We ran HSE06 on B on C's site with added H near the SiO2/4H-SiC(11-20) interface (interface 1, depth 2.2 Å on the 4H-SiC side) (remark: one site in one model; this method missed its lab check) and found that its isotropic HFCC (11B) of the atom with the largest spin population, charge state +1 is 19.4 MHz.